First-principles data

crystal & symmetry & theory & resistivity–mean free path product along the worst axis [×10⁻¹⁶ Ω m²] \\
\hline
BaCaAuSi3 & Fmmm & r2SCAN & 157 \\
intermetallic Cr$_{4}$Mn & I4/m, tetragonal & r2SCAN & 21.3 \\
intermetallic Zr$_{4}$AlSn & I422, tetragonal & r2SCAN & 18.3 \\
intermetallic TaRhCu & Imm2, orthorhombic & r2SCAN & 21.2 \\